First-principles data

PBEsol run on W2N in I41/amd, randomly placed W vacancies, 3.1 per 100 lattice sites, or 5% of the W sites finished: typical spacing from one nitrogen atom to the closest other nitrogen atom = 2.83 Å, typical dNN(N→W) = 2.09 Å, typical spacing from one tungsten atom to the closest other tungsten atom = 2.71 Å
PBEsol run on Ta₃₆Si₅₄N₁₀ as a non-crystalline solid, from a melt-quench simulation (remark: a learned potential made the glass) finished: representative N-to-nearest-N distance = 2.76 Å, N-to-closest-Ta separation (typ.) = 2.06 Å, N-to-closest-Si separation (typ.) = 2.41 Å, representative Ta-to-nearest-Ta distance = 2.93 Å, Ta-to-closest-Si separation (typ.) = 2.56 Å, representative Si-to-nearest-Si distance = 2.43 Å
PBEsol run on IrAl in Pm-3m, randomly placed interstitial N atoms, 2.8 per 100 lattice sites, begun on the site that a DFT search chose (remark: the interstitials may not be on their most stable site; many interstitials left their starting site) finished: typical spacing from one nitrogen atom to the closest other nitrogen atom = 4.09 Å, typical dNN(N→Al) = 1.87 Å, typical dNN(N→Ir) = 1.98 Å, typical spacing from one aluminum atom to the closest other aluminum atom = 2.94 Å, typical dNN(Al→Ir) = 2.54 Å, typical spacing from one iridium atom to the closest other iridium atom = 2.95 Å
PBEsol run on TaN (tantalum mononitride) in P6̄m2, vacancies created by randomly removing N atoms, concentration 6% on the nitrogen sublattice, 2.9 per 100 sites overall finished: typical spacing from one nitrogen atom to the closest other nitrogen atom = 2.87 Å, typical dNN(N→Ta) = 2.21 Å, typical spacing from one tantalum atom to the closest other tantalum atom = 2.87 Å
PBEsol run on HfN in Fm-3m, randomly placed N vacancies, 5.8 per 100 lattice sites, or 12% of the N sites finished: typical spacing from one nitrogen atom to the closest other nitrogen atom = 3.15 Å, typical dNN(N→Hf) = 2.22 Å, typical spacing from one hafnium atom to the closest other hafnium atom = 3.13 Å
PBEsol run on TaC (tantalum monocarbide) in Fm3̄m, random substitution of carbon by nitrogen, concentration 12% on the carbon sublattice, 5.8 per 100 sites overall finished: typical spacing from one nitrogen atom to the closest other nitrogen atom = 3.10 Å, typical dNN(N→C) = 3.11 Å, typical dNN(N→Ta) = 2.22 Å, typical spacing from one carbon atom to the closest other carbon atom = 3.12 Å, typical dNN(C→Ta) = 2.19 Å, typical spacing from one tantalum atom to the closest other tantalum atom = 3.08 Å
PBEsol run on Ti₇₂Si₁₈N₁₀ as a non-crystalline solid, from a melt-quench simulation (remark: a learned potential made the glass) finished: representative N-to-nearest-N distance = 3.46 Å, N-to-closest-Si separation (typ.) = 3.26 Å, N-to-closest-Ti separation (typ.) = 2.02 Å, representative Si-to-nearest-Si distance = 3.51 Å, Si-to-closest-Ti separation (typ.) = 2.52 Å, representative Ti-to-nearest-Ti distance = 2.66 Å
PBEsol run on CuAl2 in I4/mcm, randomly placed interstitial N atoms, 11.9 per 100 lattice sites (remark: a cell changed shape, which a film might not allow) finished: typical spacing from one nitrogen atom to the closest other nitrogen atom = 4.46 Å, typical dNN(N→Cu) = 3.09 Å, typical dNN(N→Al) = 1.87 Å, typical spacing from one copper atom to the closest other copper atom = 2.37 Å, typical dNN(Cu→Al) = 2.52 Å, typical spacing from one aluminum atom to the closest other aluminum atom = 2.76 Å
PBEsol run on Mo₈₀N₂₀ as a non-crystalline solid, from a melt-quench simulation (remark: a learned potential made the glass) finished: representative N-to-nearest-N distance = 3.09 Å, N-to-closest-Mo separation (typ.) = 2.03 Å, representative Mo-to-nearest-Mo distance = 2.58 Å
PBEsol run on amorphous Ta30Al45N25, melt-quenched (remark: a learned potential made the glass) finished: representative N-to-nearest-N distance = 2.74 Å, N-to-closest-Ta separation (typ.) = 2.08 Å, N-to-closest-Al separation (typ.) = 1.92 Å, representative Ta-to-nearest-Ta distance = 2.84 Å, Ta-to-closest-Al separation (typ.) = 2.74 Å, representative Al-to-nearest-Al distance = 2.63 Å
PBEsol run on Mo₂N (dimolybdenum nitride) in I4₁/amd, vacancies created by randomly removing N atoms, concentration 36% on the nitrogen sublattice, 12.0 per 100 sites overall (remark: the perfect host distorts too; even the perfect host changes shape in PBEsol, so it may not keep this structure; a cell changed shape, which a film might not allow) finished: typical spacing from one nitrogen atom to the closest other nitrogen atom = 2.81 Å, typical dNN(N→Mo) = 2.07 Å, typical spacing from one molybdenum atom to the closest other molybdenum atom = 2.69 Å
PBEsol run on Rh₈₀N₂₀ as a non-crystalline solid, from a melt-quench simulation (remark: some light atoms bonded to each other; a learned potential made the glass) finished: representative N-to-nearest-N distance = 2.96 Å, N-to-closest-Rh separation (typ.) = 1.91 Å, representative Rh-to-nearest-Rh distance = 2.58 Å
PBEsol run on TiSi2 in Fddd, randomly placed interstitial N atoms, 2.9 per 100 lattice sites finished: typical spacing from one nitrogen atom to the closest other nitrogen atom = 4.68 Å, typical dNN(N→Ti) = 1.91 Å, typical dNN(N→Si) = 1.74 Å, typical spacing from one titanium atom to the closest other titanium atom = 3.16 Å, typical dNN(Ti→Si) = 2.53 Å, typical spacing from one silicon atom to the closest other silicon atom = 2.52 Å
PBEsol run on Ta2N in P-3m1, randomly placed N vacancies, 6.1 per 100 lattice sites, or 18% of the N sites (remark: a cell changed shape, which a film might not allow) finished: typical spacing from one nitrogen atom to the closest other nitrogen atom = 3.01 Å, typical dNN(N→Ta) = 2.13 Å, typical spacing from one tantalum atom to the closest other tantalum atom = 2.88 Å